## diamond (carbon), neutral H at an interstitial site, 54 atoms per supercell
PW91 results
remark: doubtful
M_tot per cell: 0.481 μ_B
largest single-site spin moment (m_max): 0.134 μ_B

## MgZn4O5 in Cm, neutral O vacancy (site 3 of 5), 30-atom cell, from the pure elements
GGA-PBEsol results
formation enthalpy: 3.81 eV